Computed values

r2SCAN+rVV10 gives C12H14N2O (No. 4) a m*_DOS (electrons) of 6.3 m0, a Nc at 300 K of 4e+20 cm⁻³, a splitting between the lowest and second-lowest conduction bands of 0.00 eV, a mh* of 18 m0, a hole density-of-states effective mass of 12 m0 and a valence band effective density of states Nv at 300 K of 1e+21 cm⁻³.
DFT-r2SCAN gives BaPt2Sb2 (No. 11) an atomic volume of 24.4 A^3/atom.